crystal & space group & method & remark & mixing energy relative to CoAg$_{3}$Al$_{4}$ and CoAg$_{3}$Ti$_{4}$ in the C222 structure [meV per atom] \\
\hline
CoAg$_{3}$TiAl$_{3}$ intermetallic & P2 & MACE-MPA-0 (machine-learned potential) & doubtful: the cell and its end members may not have kept one structure & -23.68 \\
CoAg$_{3}$Ti$_{2}$Al$_{2}$ intermetallic & C222 & DFT-r2SCAN & doubtful: the cell and its end members may not have kept one structure & -80.38 \\